Simulation summary

MgCdS2 (#115) | HSE06 | elastic-constant Debye temperature TD: 277.1 K